DFT results

dissociative electron ionisation of isolated GeCl3(OAc) (products: GeCl3, rearranged OAc⁺, 2 e⁻) by ωB97M-V//ωB97X-D3(BJ) (remark: not checked against measurements) -> thermodynamic threshold (T = 0 K) 11.40 eV
amorphous In-Ga-Zn oxide (In:Ga:Zn = 3:1:2), O atom (neighbours Zn at 1.79 Å (which has 3 O), In at 2.06 Å (5 O), In at 2.06 Å (5 O); 3.19 Å from the defect) at an O vacancy (charge +2; the missing O was bonded to 2 In, 1 Ga and 1 Zn; nearest metals In at 2.1 Å, In at 2.3 Å, Ga at 2.4 Å, Zn at 2.9 Å and Ga at 3.3 Å), 1 eV broadening, energy scale calibrated to ZnO's measured peak by r2SCAN with a full core hole (remark: not checked against measurements; a learned potential made the glass; includes a lasting rearrangement of the glass) -> oxygen K-edge photoabsorption cross section at peak 1 of 2 1.04 Mb, O K-edge XAS peak cross-section (peak 2 of 2) 0.69 Mb
an O vacancy with added NH near the interface of amorphous SiO2 on amorphous InGaZnO4 (model 2), 0.5 Å into the amorphous InGaZnO4 from interface 2 by DFT-HSE06 (remark: one site in one model; the passivant doesn't stay bonded at the defect; this method missed its lab check) -> isotropic 14N hyperfine splitting constant of the atom bearing the most spin density, in the +1 charge state 27.5 MHz
Si0.5Ge0.5(100)-(2×1) with the dangling bond of every dimer atom saturated by one H, surface Si atom (bonded to 2 Si and Ge, and to O of the adsorbate; 1.3 Å below the adsorbate-free surface's top heavy atom) beside reacted N2O (split into N2 (with no bond to the surface) and O (on Si)), at a coverage of 0.82/nm² by HSE06 ΔSCF on r2SCAN+rVV10 geometries (remark: one random arrangement of the alloy; other products may be lower) -> Si 2p3/2 core ionization energy (relative to the vacuum level of the surface with no adsorbate, calibrated using one experimental peak) 104.83 eV, ΔBE(Si 2p3/2) vs. the substrate peak 0.83 eV
aqueous species Ru(C2HO4)(H2O)5²⁺, octahedral, doublet, ligand bound by 1 carboxyl O, protonated at carboxyl O; ligand, in any protonation state: oxalate by ωB97M-V/SMD//B3LYP-D4 with no outer waters -> Wiberg bond index between Ru and the carboxyl O of the ligand 0.43, WBI_min(Ru–OH2) 0.33, largest Wiberg index between ruthenium and any aqua ligand 0.43
zinc-blende InAs, bromine at the arsenic position, dopant-favourable growth limit, (Δμ_Br, Δμ_As) = (-1.27, -0.52) eV with respect to the elements by r2SCAN+rVV10 with HSE06 band edges + a hydrogenic model with r2SCAN's band mass (remark: not checked against measurements) -> formation energy (charge +1, Fermi level at VBM) 0.34 eV, formation energy (charge 0, Fermi level at VBM) 0.77 eV
added W atom in a-Cu50Ta50, inserted into the largest voids, then relaxed, average over sites by PBEsol on r2SCAN geometries (remark: not checked against measurements; a learned potential made the glass) -> solution energy referenced to bulk W 1.22 eV, saddle-point solution energy of the lowest-barrier hop vs. bulk W 2.48 eV
InGaZnO4 in a low-density amorphous state at 5.53 g/cm³, In atom (with a share of the trapped electrons; neighbours O at 2.05, 2.14 and 2.18 Å; nearest metal In at 2.93 Å; 2.65 Å from the defect) at an O vacancy holding one H (charge -1; as H on metal; the missing O was bonded to 3 In and 1 Ga; nearest metals Ga at 2.0 Å, In at 2.2 Å, In at 2.3 Å, In at 2.7 Å and In at 3.0 Å) by LAK ΔSCF on r2SCAN geometries (remark: not checked against measurements; a learned potential made the glass; metals trap two of the electrons, and in HSE06 such forms are almost never as stable as charge +1; without the cell's charged background, about 0.2 eV higher per unit of positive charge) -> In 3d core-level binding energy shift relative to the In average in the defect-free film -0.22 eV
amorphous In-Zn oxide (In:Zn = 1:2), In atom (bonded to 6 O at 2.09 to 2.49 Å), defect-free, quenched sample 2 by DFT-r2SCAN (remark: such values missed their lab check, which had only other elements; a learned potential made the glass; the sign means little, as η is near 1) -> ¹¹⁵In nuclear quadrupole coupling constant (C_Q) -153 MHz, η (EFG) 0.90
the gas-phase reaction LaCl2(OH) → LaCl2 + OH by a collision-limit estimate on CCSD(T)//PBE0-D3(BJ) (remark: not checked against measurements) -> log10 of an upper bound on the high-pressure rate constant in s⁻¹ at 200 °C -41.8, log10 of an upper bound on the high-pressure rate constant in s⁻¹ at 300 °C -31.6, log10 of an upper bound on the high-pressure rate constant in s⁻¹ at 400 °C -24.4
gas-phase reaction Ba(OEt)2 → BaH(OEt) + MeCHO by ωB97M(2)//PBE0-D3(BJ) (remark: not checked against measurements) -> molar enthalpy of reaction, Δ_rH_m, at 298 K 230.2 kJ mol⁻¹
gaseous WOI2⁻, doublet, anion of: diiodooxotungsten by ωB97X-D3(BJ) -> Hirshfeld charge of the tungsten atom 0.02 e, Hirshfeld charge of the oxygen atom -0.38 e, partial charge per I atom (Hirshfeld) -0.32 e, Hirshfeld spin density on W 0.89, Hirshfeld spin density on O -0.03, Hirshfeld spin population on each I atom 0.07
the gas-phase ion-pair formation e⁻ + LuOCl → LuO⁺ + Cl⁻ + e⁻ by B2GP-PLYP-D3(BJ)//ωB97X-D3(BJ) (remark: not checked against measurements) -> thermodynamic threshold (T = 0 K) 7.67 eV
isolated neutral Cs–Hf diatomic system, hafnium projectile, cesium target at rest, energies in the laboratory system, classical scattering by the repulsive branch of the lowest state identified by scalar-relativistic r2SCAN (remark: not checked against measurements) -> stopping cross section due to elastic nuclear collisions at 234 eV 685 eV Å², stopping cross section due to elastic nuclear collisions at 703 eV 1300 eV Å², stopping cross section due to elastic nuclear collisions at 2343 eV 2430 eV Å², stopping cross section due to elastic nuclear collisions at 7029 eV 4090 eV Å²
isolated neutral Ca–Hg diatomic system, lowest-energy state found, ratio of the interatomic potential to the unscreened nuclear repulsion by scalar-relativistic r2SCAN (remark: not checked against measurements) -> ratio of the interatomic potential to the unscreened nuclear Coulomb repulsion at 0.3 Å 0.119, ratio of the interatomic potential to the unscreened nuclear Coulomb repulsion at 0.35 Å 0.0932, ratio of the interatomic potential to the unscreened nuclear Coulomb repulsion at 0.4 Å 0.0735, ratio of the interatomic potential to the unscreened nuclear Coulomb repulsion at 0.45 Å 0.0585, ratio of the interatomic potential to the unscreened nuclear Coulomb repulsion at 0.5 Å 0.0473, ratio of the interatomic potential to the unscreened nuclear Coulomb repulsion at 0.6 Å 0.0321
α-GaN, copper interstitial defect, defect charge of +1 by DFT-PBEsol -> distance between Cu and its 3 nearest N neighbours 1.99 angstrom, Cu–N bond-stretching force constant (3 nearest N neighbours) 6.5 eV/Å², distance between Cu and its 3 nearest Ga neighbours 2.36 angstrom, Cu–Ga bond-stretching force constant (3 nearest Ga neighbours) 5.6 eV/Å², Cu–Ga distance (4th to 6th nearest Ga atoms) 2.39 angstrom, bond-stretching force constant k between Cu and its 4th through 6th closest Ga atoms 4.8 eV/Å²